DFT results

Al2 Ge2 La1 (P-3m1, No. 164), uniaxially strained by -2% along [0001]; AM05; mean density of states in a window of roughly ±0.2 eV centred on E_F: 0.353 states/eV per atom; strain energy per atom: 2.185 meV atom⁻¹; uniaxial tensile stress (negative in compression): -1.740 GPa
γ-molybdenum monocarbide (P-6m2, No. 187), uniaxially strained by +1.5% along [11-20]; DFT-LDA; mean density of states in a window of roughly ±0.2 eV centred on E_F: 0.213 states/eV per atom; average electron speed at the Fermi level: 5.700 10⁵ m/s